First-principles data

According to r²SCAN+rVV10, WPd2 in Immm has a density of states within about 0.4 eV of the Fermi level of 0.518 states/eV per atom.